First-principles data

Task: estimate the HSE result for F interstitial in amorphous InGaZnO4 (mean over 4 sites with 2 In around the defect's anion) (remark: a learned potential made the glass; not checked against measurements; a lower hop is often missed; one hop doesn't show how mobile it is).
Answer: lowest barrier to a single site-to-site hop of F, q = -1 1.08 eV

Task: estimate the HSE06 (relaxed in HSE06) result for F interstitial in amorphous In-Zn-O (In:Zn = 1:2) (site average) (remark: a learned potential made the glass; not checked against measurements; a lower hop is often missed; one hop doesn't show how mobile it is).
Answer: lowest barrier to a single site-to-site hop of F, q = -1 0.97 eV

Q: What does r²SCAN give for oxygen vacancy in amorphous indium–aluminum–zinc oxide (In:Al:Zn atomic ratio 3:1:2) (site average) (remark: a learned potential made the glass; not checked against measurements)?
A: The lowest one-hop vacancy diffusion barrier, q = +2 is 0.60 eV.

Q: What does r²SCAN give for interstitial molecular N2 in amorphous In-Ga-Zn-O with In:Ga:Zn of 2:1:1 (mean over near-void sites) (remark: a learned potential made the glass; not checked against measurements; a lower hop is often missed; one hop doesn't show how mobile it is)?
A: The minimum E_a for one intersite jump of N2 (q = 0) is 1.83 eV.

Task: estimate the HSE06 (relaxed in HSE06) result for O vacancy in amorphous In–Sn–O with a cation ratio In:Sn of 1:1 (site average) (remark: a learned potential made the glass; not checked against measurements).
Answer: lowest one-hop vacancy diffusion barrier, q = +2 0.64 eV

Task: estimate the HSE06 (relaxed in HSE06) result for a single F-for-O substitution in an amorphous oxide with cation composition In:Ga:Zn = 10:1:1 (site average) (remark: a learned potential made the glass; not checked against measurements; a lower hop is often missed; one hop doesn't show how mobile it is; the sites that gave a value needn't be typical).
Answer: lowest barrier to a single site-to-site hop of F, q = +1 1.73 eV

Task: estimate the HSE result for interstitial molecular N2 in amorphous In-Ga-Zn-O with In:Ga:Zn of 2:2:1 (mean over near-void sites) (remark: a learned potential made the glass; not checked against measurements; a lower hop is often missed; one hop doesn't show how mobile it is; the sites that gave a value needn't be typical).
Answer: minimum E_a for one intersite jump of N2 (q = 0) 1.24 eV

Task: estimate the DD-PBE0 result for an O vacancy in amorphous In-Sn-Zn oxide (In:Sn:Zn = 1:1:1) (mean over sites) (remark: a learned potential made the glass; not checked against measurements; only 9 of 24 sites gave a value; in r2SCAN it would probably ionise first at most sites; a larger cell would probably lower r2SCAN's barrier at most sites).
Answer: lowest one-hop vacancy diffusion barrier, q = 0 1.60 eV

Q: What does HSE06 (relaxed in HSE06) give for a substitutional H on an O site in amorphous tin zinc oxide (Sn/Zn = 2/1) (site average) (remark: a learned potential made the glass; not checked against measurements)?
A: The minimum one-step diffusion barrier for H hopping between metal neighbors in the +1 charge state is 1.91 eV.

Q: What does r²SCAN give for a single Cl-for-O substitution in an amorphous oxide with cation composition In:Ga:Zn = 4:2:3 (site average) (remark: a learned potential made the glass; not checked against measurements; a lower hop is often missed; one hop doesn't show how mobile it is)?
A: The lowest barrier to a single site-to-site hop of Cl, q = +1 is 1.51 eV.

Q: What does DD-PBE0 give for Cl interstitial in 4:1:1 (In:Ga:Zn) amorphous In-Ga-Zn oxide (site average) (remark: a learned potential made the glass; not checked against measurements; a lower hop is often missed; one hop doesn't show how mobile it is)?
A: The lowest barrier to a single site-to-site hop of Cl, q = -1 is 1.65 eV.